Simulation summary

- hexagonal Hg8S (space group P-62m): r2SCAN+rVV10 net spin moment 0.00 μB/atom